Simulation summary

When trigonal ordered Cd0.25Zn0.75O [P3m1, #156] is calculated with DFT-PBE, the calculated E_LUMO − E_HOMO is 0.192 eV. When monoclinic ordered InP0.2As0.8 [Cm, #8] is calculated with PBEsol+D3, the calculated E_LUMO − E_HOMO is 0.000 eV. We ran DFT-PBEsol on beta-tritin tetranitride and found that its calculated E_LUMO − E_HOMO is 0.123 eV. We ran DFT-PBE on Si_As (next to 1 B) in rhombohedral AlBAs2 [R3m, #160] (1 in 14) and found that its calculated E_LUMO − E_HOMO is 0.000 eV. When S substituting for Cl (next to 1 Li) in Cs2LiInCl4 [P4mm] (1 in 16) is calculated with r²SCAN0, the calculated E_LUMO − E_HOMO is 2.775 eV, the total spin magnetic moment of the cell is 1 μB and the maximum site-projected spin moment is 0.520 μB. When tetragonal ordered In0.5Al0.25Ga0.25Sb [I-42m, #121] is calculated with DFT-PBEsol, the calculated E_LUMO − E_HOMO is 0.088 eV. We ran DFT-PBE on As_S (next to 3 Cd and 1 Zn) in trigonal ZnCd2S2Se [P3m1, #156] (25% As) and found that its calculated E_LUMO − E_HOMO is 0.000 eV. When neutral Ru_Te in pyrite-type ruthenium ditelluride (24-atom cell) is calculated with DFT-PBEsol, the calculated E_LUMO − E_HOMO is 0.000 eV. When P_Se (site 1 of 4) in trigonal ordered In0.75Ga0.25Se [P3m1, #156] (1 in 16) is calculated with PBE+D3(BJ) (remark: doubtful: the moment doesn't fit the electron count, so bands are partly filled on this k-mesh), the calculated E_LUMO − E_HOMO is 0.000 eV. We ran GFN1-xTB (tight binding) on a neutral S vacancy in WMoS2Se2 [P-6m2] (24-atom cell) and found that its calculated E_LUMO − E_HOMO is 0.114 eV. We ran HSE06@PBE on N substituting for O in LiIO3 [P63] (16.7% N) and found that its calculated E_LUMO − E_HOMO is 1.691 eV, its total spin magnetic moment of the cell is 1 μB and its maximum site-projected spin moment is 0.282 μB. When rhombohedral stannous metaphosphate (SnP2O6) [R3, #146] is calculated with HSE06@PBE, the calculated E_LUMO − E_HOMO is 3.018 eV. We ran DFT-PBE on In7GaN8 [P3m1] and found that its calculated E_LUMO − E_HOMO is 0.000 eV. We ran DFT-PBEsol on tetragonal cobalt(II) tantalate (CoTa2O6) [P4_2/mnm, #136] and found that its calculated E_LUMO − E_HOMO is 0.185 eV. We ran DFT (LDA) on neutral Sc_Y (site 3 of 3) in monoclinic ScYN2 [Cm, #8] (36-atom cell) and found that its calculated E_LUMO − E_HOMO is 0.000 eV. When a vanadium atom occupying a Hf lattice site in scheelite-type hafnium germanate (1 in 4) is calculated with HSEsol, the calculated E_LUMO − E_HOMO is 2.852 eV, the total spin magnetic moment of the cell is 1 μB and the maximum site-projected spin moment is 1.058 μB. When C_P (3-fold site) in monoclinic Au2P3 [C2/m, #12] (1 in 18) is calculated with DFT-PBEsol, the calculated E_LUMO − E_HOMO is 0.000 eV. We ran revPBE+D3(BJ) on As_Se in trigonal ordered SnS1.5Se0.5 [P3m1, #156] (1 in 4) and found that its calculated E_LUMO − E_HOMO is 0.000 eV. We ran DFT-PBEsol on neutral Va_Si in elemental silicon-I (32-atom cell) (remark: doubtful: the moment doesn't fit the electron count, so bands are partly filled on this k-mesh) and found that its calculated E_LUMO − E_HOMO is 0.000 eV. We ran PBE+D3(BJ) on N_C in a sheet of carbon (C) (1 in 32) (remark: doubtful: the moment doesn't fit the electron count, so bands are partly filled on this k-mesh) and found that its calculated E_LUMO − E_HOMO is 0.000 eV. When Ti_In (site 2 of 2) in orthorhombic ordered In0.75Ga0.25P [Amm2, #38] (1 in 12) is calculated with hybrid DFT (HSE06), the calculated E_LUMO − E_HOMO is 1.207 eV, the total spin magnetic moment of the cell is 1 μB and the maximum site-projected spin moment is 0.721 μB. When a neutral Mo vacancy in a sheet of WMoS4 (36-atom cell) is calculated with hybrid DFT (HSE06), the calculated E_LUMO − E_HOMO is 0.759 eV. When Zn_Ag in hexagonal AgBaAs [P6_3/mmc, #194] (1 in 8) is calculated with DFT-PBE, the calculated E_LUMO − E_HOMO is 0.000 eV. We ran DFT (LDA) on Cl_Se (site 1 of 4) in tetragonal ordered Zr0.25Hf0.75Se2 [P-4m2, #115] (6.25% Cl) and found that its calculated E_LUMO − E_HOMO is 0.000 eV.